First-principles data

AlI₃Cl₆ [No. 15] by r2SCAN+rVV10 → magnetic moment 0.0 μ_B/atom
AgZnInSe₃ [No. 20] by r²SCAN → magnetic moment 0.0 μ_B/atom
Pd₃PtBi₄ [No. 8] by r²SCAN → magnetic moment 0.0 μ_B/atom
Cu₃VS₄ [No. 121] by r2SCAN+rVV10 → magnetic moment 0.0 μ_B/atom
LiGe₂Te₃ [No. 62] by r2SCAN+rVV10 → magnetic moment 0.0 μ_B/atom
VIn₃₁P₃₂ [No. 215] by r2SCAN+rVV10 (remark: the magnetic order is undecided) → magnetic moment 0.0 μ_B/atom
Sc₄BS₃ [No. 65] by r2SCAN+rVV10 → magnetic moment 0.0 μ_B/atom
Bi₁₆Sc₁₅NbO₄₈ [No. 1] by r²SCAN → magnetic moment 0.0 μ_B/atom